evGW@r2SCAN gives Na$_4$Be$_4$AsP$_3$ in #107 a calculated min. direct gap of 2.715 eV. SCAN gives AlPbTe$_3$ in #162 a density of states N(E) averaged over approximately E$_F$ ± 0.2 eV of 0.593 states/eV per atom. r2SCAN gives SrZn$_2$Cl$_2$F$_4$ in #8 (remark: doubtful: the cell and its end members may not have kept one structure) a mixing enthalpy with respect to C2/m SrZn$_2$F$_6$ and C2/m SrZn$_2$Cl$_6$ of 25.18 meV atom⁻¹. RPA@r2SCAN predicts that ScIr3Al2 in P4/mmm has a heat of formation of -1.00 eV atom⁻¹. PBEsol gives FePt$_3$B$_2$ in #42 a lowest ω$_{opt}$(Γ) (< 0 if imaginary) of -117.5 1/cm. PBEsol gives InGaAl2N4 in I-4 (+1.5% biaxial strain in the (001) plane) a strain-induced change in total energy of 3.439 meV atom⁻¹ and an average of the two in-plane principal stresses (tension taken as positive) of 3.239 GPa. HSE06 gives Ti$_2$Si in #71 a calculated energy band gap of 0.00 eV. r2SCAN+D3(BJ)-ATM predicts that Sr$_5$CaO$_6$ in #12 (remark: doubtful) has a CBM effective mass of 0.52 m0. PBEsol predicts that Ba$_2$Ag in #166 (remark: without LO-TO splitting) has a highest Γ-point phonon frequency of 94 1/cm. rVV10 predicts that LuAlBr$_4$Cl$_2$ in #5 has a bulk modulus B$_0$ of 19 GPa. DD-r2SCANH predicts that LiAlTe$_2$ in #164 has a calculated energy band gap of 1.32 eV. PBEsol predicts that PdCuS$_2$ in #53 (lattice parameters set to PtCuS$_2$ values) has an intrinsic resistivity at 300 K of 31.5 micro-ohm cm.